We ran HSE06 on r²SCAN+rVV10 geometries on the polar Pca2₁ phase of HfO<sub>2</sub> with 3.12 cat.% Sr and 3.12 cat.% Mo (zero stress, single Hf<sub>30</sub>SrMoO<sub>64</sub> SQS, homogeneous polarization switching via the tetragonal phase) (remark: not checked against measurements) and found that its ferroelectric switching energy barrier is 45.8 meV per formula unit.
When wurtzite Al0.75Sc0.25N with Hf on 2.08% of the cation sites and C on 2.08% of the anion sites (stress-free, one quasi-random Al35Sc12HfCN47 cell, lowest unconstrained path found for polarization reversal in 48 formula units) is calculated with PBEsol (remark: not checked against measurements), the ferroelectric switching energy barrier is 64.6 meV per formula unit.
When polar orthorhombic (Pca21) Hf0.5Zr0.5O2 with Mg on 3.12% of the cation sites, compensating vacancies on 1.56% of the O sites and uncompensated vacancies on 1.56% of the O sites (stress-free, one quasi-random Zr16Hf15MgO62 cell, uniform polarization reversal with oxygen crossing the cation planes, through Pbcm) is calculated with r2SCAN (remark: not checked against measurements), the ferroelectric switching energy barrier is 153.6 meV per formula unit, the end-point energy difference of the switching path (final minus initial) at fixed dopant arrangement is 7.0 meV per formula unit and the spontaneous polarisation along c, taken as half the switched charge is 67.8 μC/cm2.
When vacancy-compensated Gd-doped Pca2₁ HfO<sub>2</sub>, Gd on 6.25% of cation sites and vacancies on 1.56% of O sites ((111) film, in-plane biaxial strain -2%, a single quasi-random Hf<sub>30</sub>Gd<sub>2</sub>O<sub>63</sub> configuration, best (lowest) unconstrained path found for reversing P in 32 f.u.) is calculated with HSE06 on r²SCAN+rVV10 geometries (remark: not checked against measurements), the ferroelectric switching energy barrier is 39.3 meV per formula unit.
When indium-doped wurtzite GaN (8.33% of cation sites) ((0001) film, +1% biaxial strain, Ga<sub>44</sub>In<sub>4</sub>N<sub>48</sub> SQS cell, homogeneous polarization switching via the h-BN-like structure) is calculated with PBEsol (remark: not checked against measurements), the ferroelectric switching energy barrier is 495.3 meV per formula unit, the end-point energy difference of the switching path (final minus initial) at fixed dopant arrangement is 0.0 meV per formula unit and the spontaneous polarisation along c, taken as half the switched charge is 127.3 μC/cm2.
When wurtzite-type GaN with strontium substituted on 16.7% and germanium on 16.7% of the cation sites (stress-free, single Ga<sub>32</sub>Sr<sub>8</sub>Ge<sub>8</sub>N<sub>48</sub> special quasirandom structure, collective polarization reversal through the hexagonal-BN-like intermediate) is calculated with LDA (remark: not checked against measurements), the ferroelectric switching energy barrier is 421.0 meV per formula unit, the end-point energy difference of the switching path (final minus initial) at fixed dopant arrangement is -6.2 meV per formula unit and the spontaneous polarisation along c, taken as half the switched charge is 125.1 μC/cm2.
We ran r2SCAN on polar orthorhombic (Pca21) Hf0.5Zr0.5O2 with Ti on 12.5% of the cation sites ((111) film at 0% biaxial strain, one quasi-random Hf14Zr14Ti4O64 cell, lowest unconstrained path found for polarization reversal in 32 formula units) (remark: not checked against measurements; may be too low) and found that its ferroelectric switching energy barrier is 24.7 meV per formula unit.
We ran HSE06 on r²SCAN+rVV10 geometries on orthorhombic Pca2₁ Hf<sub>0.5</sub>Zr<sub>0.5</sub>O<sub>2</sub> (ε = -1% (biaxial), (011) film, Hf<sub>16</sub>Zr<sub>16</sub>O<sub>64</sub> SQS supercell, uniform P reversal, oxygen moving across the cation planes via a Pbcm structure) (remark: not checked against measurements) and found that its ferroelectric switching energy barrier is 180.2 meV per formula unit.
We ran HSE06 on r²SCAN+rVV10 geometries on polar orthorhombic (Pca21) Hf0.5Zr0.5O2 with Ag on 6.25% of the cation sites and compensating vacancies on 4.69% of the O sites (stress-free, one quasi-random Hf15Zr15Ag2O61 cell, uniform polarization reversal through the tetragonal structure) (remark: not checked against measurements; the path passes a structure below both polar states; the tetragonal structure is distorted) and found that its ferroelectric switching energy barrier is 12.7 meV per formula unit.
When the polar Pca2₁ phase of Hf<sub>0.5</sub>Zr<sub>0.5</sub>O<sub>2</sub> with 3.12 cat.% Ga and 3.12 cat.% P (zero stress, single Hf<sub>15</sub>Zr<sub>15</sub>GaPO<sub>64</sub> SQS, homogeneous polarization switching via the tetragonal phase) is calculated with LDA (remark: not checked against measurements; the tetragonal structure is distorted), the ferroelectric switching energy barrier is 29.8 meV per formula unit, the end-point energy difference of the switching path (final minus initial) at fixed dopant arrangement is -3.2 meV per formula unit and the spontaneous polarisation along c, taken as half the switched charge is 48.6 μC/cm2.
We ran r2SCAN on wurtzite-type AlN with gallium substituted on 4.17% and lanthanum on 4.17% of the cation sites (zero stress, single Al<sub>44</sub>Ga<sub>2</sub>La<sub>2</sub>N<sub>48</sub> SQS, lowest-energy unconstrained switching path found, 48 f.u. reversed) (remark: not checked against measurements) and found that its ferroelectric switching energy barrier is 78.1 meV per formula unit.
We ran r2SCAN on oxygen-deficient ferroelectric o-phase Hf<sub>0.5</sub>Zr<sub>0.5</sub>O<sub>2</sub> (Pca2_1), uncompensated, O-site vacancy fraction 3.12% ((111) film with ε<sub>xx</sub> = ε<sub>yy</sub> = 0% in the film plane, one Hf<sub>16</sub>Zr<sub>16</sub>O<sub>62</sub> SQS supercell, homogeneous reversal, former spacer layers carrying the polarization afterwards and former polar layers acting as spacers) (remark: not checked against measurements) and found that its ferroelectric switching energy barrier is 63.6 meV per formula unit, its end-point energy difference of the switching path (final minus initial) at fixed dopant arrangement is 15.8 meV per formula unit and its spontaneous polarisation along c, taken as half the switched charge is 52.7 μC/cm2.